Calculated properties

## K3Se5 (P1, No. 1), (011) surface plane
DFT (r2SCAN) results
γ_surf: 0.16 J/m²